HSE06 hybrid DFT run on tetragonal ordered Mo0.375W0.625 (I-4m2), same cell size and shape as Nb3W5 finished: computed band gap Eg = 0.0 eV
HSE06 hybrid DFT run on tetragonal Rh2SrGeP (I4mm) finished: volume = 18 Å^3/atom
DFT (PBEsol) run on monoclinic ordered Cs1.5Rb0.5LiP (Pm) finished: volume = 33 Å^3/atom
BEEF-vdW run on monoclinic ordered Zr0.5Ti0.5S2Br2 (C2) finished: volume = 28 Å^3/atom
r2SCAN meta-GGA run on CdZn2Te3 (Cc), -0.75% biaxial strain in the (001) plane finished: lowest zone-centre optic mode frequency (negative when imaginary) = 36.65 cm-1, average ε∞ = 7.768, directionally averaged long-wavelength refractive index = 2.787
HSE06 hybrid DFT run on tetragonal TaYAs (I4/mmm) finished: second-order elastic constant C44 = 80.00 GPa, Poisson's ratio (Hill) = 0.260
SG4 run on rhombohedral CdPb4STe4 (R-3m), at 8 GPa finished: volume = 27 Å^3/atom
HSE06 hybrid DFT run on Mo6SiAs (Pm-3) finished: average DOS within approximately ±0.2 eV of the Fermi level = 0.435 states/eV per atom
AM05 run on cubic Cu3Cr (Fm-3m) (remark: not the ground state) finished: computed band gap Eg = 0.0 eV
DFT (PBEsol) run on rhombohedral Sn2GaCuO6 (R3) finished: lowest zone-centre optic mode frequency (negative when imaginary) = 82.66 cm-1
DFT (PBEsol) run on orthorhombic ZrSi2CGe2 (Imm2) (remark: doubtful) finished: average DOS within approximately ±0.2 eV of the Fermi level = 0.382 states/eV per atom
DFT-LDA run on Pb2Zn2STe2Se (Pm) finished: average electron effective mass = 0.23 m_0
DFT (PBEsol) run on orthorhombic CdCuKS2 (Cmme) finished: average electron effective mass = 0.39 m_0
DFT (PBEsol) run on tetragonal SnZnZr4 (I422) finished: formation enthalpy = -0.3 eV per atom
HSE06 hybrid DFT run on Ba2AgAs (R-3m) finished: lowest zone-centre optic mode frequency (negative when imaginary) = 49.39 cm-1
DFT (PBEsol) run on monoclinic MgNaRbO2 (C2/c), at 5 GPa finished: lowest zone-centre optic mode frequency (negative when imaginary) = 66.12 cm-1, average ε∞ = 3.102, directionally averaged long-wavelength refractive index = 1.761